DFT-PBEsol predicts that the (010) Ni2B surface [Pnma] (slab thickness = 9.6 Å) has a N(E) within ~0.2 eV of EF of 0.548 states/eV per atom.
DFT-r2SCAN predicts that the (110) La2RuPd surface [Fm-3m] (slab thickness = 10.1 Å) has a N(E) within ~0.2 eV of EF of 0.595 states/eV per atom.
DFT-HSE06 gives the (100) surface of Ti4CoCu3 [I4mm] (6.4 Å film) a N(E) within ~0.2 eV of EF of 0.489 states/eV per atom.
DFT-HSE06 predicts that the (110) CuGeP2 surface [I-42d] (slab thickness = 5.6 Å) has a N(E) within ~0.2 eV of EF of 0.471 states/eV per atom.